With optB88-vdW//rev-vdW-DF2, we obtain for decomposition of adsorbed CH3NCO to adsorbed CH3N and adsorbed CO on the Ru(10-11) surface (remark: not checked against measurements) a reaction energy at infinite separation of the adsorbed species of -1.19 eV. Calculations on the reaction Si-C + H2 → Si-H + H-C of one molecule with one Si-C bond in organosilicate glass (SiCOH) with CH2 as a quarter of its bridges (modelled as Si32C16O48H32) (at one 1.88 Å bond picked as typical, with the attacked Si bonded to 2 O and 2 C, and the leaving C to 2 H and 2 Si at angles of 107°, 108° and 118° to the bond) with r2SCAN on r2SCAN+rVV10 geometries (remark: barely checked against measurements; the glass is a bond-switching model; other bonds change too; probably about 0.2 eV too low, to judge by coupled cluster on molecules) yield a transition-state energy relative to the gas-phase molecule and pristine glass of 3.01 eV and a transition-state energy above the molecule's lowest state beside the bond of 3.03 eV. Calculations on an O atom (bonded to 4 In; 3.26 Å from the defect) at interstitial H (charge -1; as H on metal; nearest metals Zn at 1.7 Å, In at 2.0 Å, Zn at 3.0 Å, In at 3.0 Å and Zn at 3.5 Å) in In-Ga-Zn oxide (amorphous, 2:1:3 metal atomic ratio) with DFT-r2SCAN (remark: not checked against measurements; a learned potential made the glass; usually not the lowest form at this charge; without the cell's charged background, about 0.2 eV higher per unit of positive charge; with the core hole its sign may differ) yield an initial-state O 1s binding energy relative to the average for oxygen in the defect-free film of 0.05 eV and an initial-state O 1s core-level binding energy shift relative to the same atom in the defect-free structure of -0.02 eV. Calculations on Hf-doped ZnO (P63mc, 1.39% of Zn sites substituted, 5.9×10²⁰ cm⁻³) (periodic array of neutral dopants, at the undoped r2SCAN lattice, no spin-orbit coupling) with TASK on r2SCAN geometries (remark: not checked against measurements) yield a height of the Fermi level above the conduction band bottom of 1.142 eV. Calculations on an O atom (bonded to 3 Ga; 3.85 Å from the defect) at interstitial H (charge -1; as a hydroxyl; nearest metals Ga at 2.6 Å, Ga at 2.6 Å, Ga at 2.8 Å, Ga at 2.8 Å and Ga at 2.9 Å) in amorphous-phase Ga2O3 with DFT-r2SCAN (remark: not checked against measurements; a learned potential made the glass; metals trap two of the electrons, and in HSE06 such forms are almost never as stable as charge +1; without the cell's charged background, about 0.2 eV higher per unit of positive charge; with the core hole its sign may differ) yield an initial-state O 1s binding energy relative to the average for oxygen in the defect-free film of 0.20 eV and an initial-state O 1s core-level binding energy shift relative to the same atom in the defect-free structure of 0.10 eV. With r2SCAN+rVV10, we obtain for single Pd atom on suspended single-layer 1H-MoSe2 with one V_Se in the top face (where it lands from below) a Bader charge of Pd of 0.08 e, a Hirshfeld magnetic moment of Pd of 0.00 Bohr magnetons, a net magnetic moment (spin) of 0 Bohr magnetons, a shortest Pd–Se interatomic distance of 2.41 angstrom and a shortest Pd–Mo interatomic distance of 2.86 angstrom. With DFT-PBEsol, we obtain for the 8-formula-unit CaTiO3 perovskite supercell with 4 Hf substituted for Ti (one quasi-random cell, stress-free, space group P1, pseudocubic axes a ≤ b ≤ c) (remark: not checked against measurements) an a-axis length of 3.893 angstrom, a unit-cell dimension b of 3.896 angstrom, a unit-cell dimension c of 3.908 angstrom, a V_f.u. of 59.25 Å3, an average inter-octahedral bond angle at the shared anions of 148.9 ° and a maximum deviation of the cell angles from 90° of 1.6 °. With transition-state theory on rev-vdW-DF2//r2SCAN+rVV10, we obtain for the reaction [C2F3O2]* + HfCp(NMe2)3 → NMe2* + [C2F3O2]Hf(C5H5)(NMe2)2* (HfCp(NMe2)3 = (cyclopentadienyl)tris(dimethylamido)hafnium) at a full inhibitor layer of CF3COOH (bound by CF3COOH → C2O2F3* + ½ H2; 6.1 per nm²) on clean Cu(111) (1.48 nm² cell, gas at 10 Pa) (remark: not checked against measurements; a surface atom is drawn up, over an unknown barrier; an unconfirmed saddle; its electronic state is in doubt; the adsorbed precursor is ionized, so this holds only at about one per cell; with estimated vibrations) an Arrhenius activation energy of the surface reaction starting from the adsorbed state at 250 °C of 2.05 eV, a log10(k/s⁻¹) from the adsorbed state at 250 °C of -7.0 and a log10 of the site-normalised forward rate (s⁻¹) at 250 °C, reverse step neglected of -13.6. With rev-vdW-DF2, we obtain for SiHCl2(ads) → SiHCl(ads) + Cl(ads) on the Mo(110) surface (remark: the saddle is mainly another motion than the bond's breaking) a silicon-chlorine distance in the activated complex (bond being broken) of 2.30 angstrom, a magnitude of the imaginary frequency at the transition state in the rigid-slab approximation of 18 cm⁻¹, a net Bader charge of the adsorbate at the transition state of -0.63 e and a zero-point energy contribution to the forward activation barrier of -0.01 eV. Calculations on the reaction COH* → OH* + C* on Ni(111) with optB88-vdW//rev-vdW-DF2 (remark: not checked against measurements) yield a reaction energy at infinite separation of the adsorbed species of 0.36 eV. Calculations on Ge–Si bond oxidation in GeH(GeH3)(SiH3)-SiH3 (SiGe cluster model) by aqueous H2O2 (3 further explicit waters, etchant at 1 mol/L, multistep oxidation) with ωB97M-V/C-PCM//B3LYP-D4 (remark: this method missed its lab check; ωB97M-V's barriers for Ge and SiGe are far above those from measured etch rates) yield a Gibbs energy of activation at 25 °C taken as the largest increase from the reactants or any preceding minimum of 131.0 kJ/mol and a decadic logarithm of the Eyring–Polanyi rate per bond in s⁻¹ at 25 °C with etchant at 1 mol dm⁻³ of -10.2. With PBEsol + defect scattering theory, we obtain for a Cl interstitial in Rh2Si in Pnma (remark: not checked against measurements; a host atom left its site as it relaxed) an isotropic average of the dilute-limit defect resistivity per at.% of 77.3 μΩ cm per at.%. With HSE06 on r2SCAN geometries, we obtain for an O atom (bonded to 3 In and 1 Zn at 2.08 to 2.27 Å) in amorphous InZnO_x (In/Zn = 5/1) (defect-free, quenched sample 2) (remark: such values missed their lab check; a learned potential made the glass) a ¹⁷O QCC (C_Q) of -2.18 MHz. With r2SCAN-D4//ωB97X-D3(BJ), we obtain for AlCl⁻ formation by electron attachment to gas-phase AlCl2 with loss of a neutral chlorine atom (remark: not checked against measurements) an E_th (thermochemical, 0 K) of 3.01 eV. With HSE06 on r2SCAN geometries, we obtain for an In atom (bonded to 6 O at 2.06 to 2.28 Å) in amorphous In-Ga-Zn oxide (In:Ga:Zn = 3:2:1) (defect-free, quenched sample 1) (remark: such values missed their lab check, which had only other elements; a learned potential made the glass) a C_Q(¹¹⁵In) of 206 MHz. With r2SCAN + T-matrix and Boltzmann transport, we obtain for Zr on Al's site in α-Al2O3 in R-3c (charge +1, no free-carrier scattering, 1e20 defects/cm³) (remark: this method missed its lab check on dopants that give free carriers; the defect's scattering is probably a little low) a κ_lat perpendicular to c at room temperature of 28.7 W/m-K and a lattice thermal conductivity along the c axis at room temperature of 28.9 W/m-K. With r2SCAN+rVV10, we obtain for the ligand transfer F* + AlCl3 → Cl* + AlFCl2, which hands Cl to a top Zr atom (originally bonded to 6 F) on ZrF4(100) in the β phase (1.54 nm² cell) a zero-point correction to the activation barrier from the adsorbed state of -0.01 eV, a ΔZPE‡ (separated reactants → TS) of 0.06 eV, a zero-point energy contribution to the adsorption energy prior to reaction of 0.07 eV and a change in zero-point energy from the separated reactants to the separated products of 0.00 eV. Calculations on P at the Hf position in baddeleyite-type HfO2 (charge +1, C1 symmetry, local vibrational mode: the 3rd highest of 4, mainly a stretch of O-P) with DFT-r2SCAN yield a mode kinetic energy fraction on O at 1.56 Å from the defect P atom (higher value of 2 such neighbors) of 0.54, a KE(defect P)/KE(mode) of 0.20, a fractional contribution to the kinetic energy of the mode from one oxygen atom located 1.53 Å from the defect phosphorus of 0.14 and a proportion of the vibrational mode's kinetic energy carried by an O neighbour 1.56 Å away from the P of the defect (lesser share of 2 such neighbours) of 0.08. Calculations on the gas-phase dissociative ionization e⁻ + guan → (CH3)2NC(N)NCH(CH3)2⁺ (rearranged) + iPr + 2 e⁻ (parent molecule: the neutral radical of the N,N'-diisopropyl-2-dimethylamidoguanidinato ligand) with PBE0-D3(BJ)//ωB97X-D3(BJ) (remark: not checked against measurements) yield an E_th (thermochemical, 0 K) of 7.86 eV. Calculations on 4H-SiC (4H polytype, averaged over directions) with PBEsol (partly with r2SCAN force constants) + Boltzmann transport (3- and 4-phonon and isotope scattering) (remark: not checked against measurements) yield a κ_ph at room temperature for a 20 nm phonon-boundary scattering length of 31.5 W/m-K, a κ_ph at room temperature for a 100 nm phonon-boundary scattering length of 91.8 W/m-K and a κ_ph at room temperature for a 1000 nm phonon-boundary scattering length of 231 W/m-K. Calculations on a Cl atom (bonded to Zr; accepting an H bond from N; one of 3 alike) of intact adsorbed ZrCl4 on β-Si3N4(0001) termination carrying 6.0 NH2 + 6.0 NH per nm² (coverage 0.67 per nm²) with HSE06 ΔSCF on r2SCAN+rVV10 geometries (remark: its lab check passed, but had no case like this) yield a Cl 2p3/2 core-level binding energy (CLBE, from the surface's pre-adsorption vacuum level, aligned to one measured peak) of 203.43 eV. Calculations on EtSH adsorbed on bare wurtzite ZnO(10-10) (coverage 0.75 per nm², intact) with r2SCAN+rVV10 (remark: at best metastable, as a reacted form is lower in r2SCAN+rVV10) yield a net charge of the adsorbed species by Bader partitioning of 0.15 e and a vacuum-level change caused by the adsorbate of -0.78 eV. Calculations on a Mo atom (in Cl4Mo; bonded to 4 Cl, and to 2 Ru and Al of the surface) of reacted MoCl5 (split into Cl4Mo (on Al and Ru) and Cl (on Al and Ru)) on bare RuAl(110) surface (coverage 1.00 per nm²) with r2SCAN+rVV10 (remark: other products may be lower) yield a shortest Mo-Cl bond distance of 2.41 angstrom, a largest bonded Mo–Cl distance of 2.53 angstrom, a distance from Mo to the nearest surface Ru atom of 2.21 angstrom, a d_max(Mo–Ru) to the surface of 3.15 angstrom, a d(Mo–Al_surf) of 3.13 angstrom and a z coordinate relative to the highest non-hydrogen atom of the slab without adsorbate of 2.0 angstrom. Calculations on the gas-phase dissociative electron attachment e⁻ + Si(CH2SiMe3)(OMe)3 → Si(CH2SiMe3)(OMe)2⁻ + OCH3 with PBE0-D3(BJ)//ωB97X-D3(BJ) (remark: not checked against measurements) yield an E_th (thermochemical, 0 K) of 3.76 eV.